DFT results

Formula	Symmetry	System	Method	Strain-induced change in total energy [meV/atom]	Uniaxial stress (tension positive) [GPa]
LiH (lithium hydride)	Fm-3m	+1.5% uniaxial strain along [110]	DFT (r2SCAN)	0.532	1.393